Computed values

Bi2As2Se3O4 (No. 38)
functional: PBEsol
theoretical band gap: 0.00 eV

YC (yttrium monocarbide) (No. 12)
functional: PBEsol
density of states within about 0.4 eV of the Fermi level: 0.532 states/eV per atom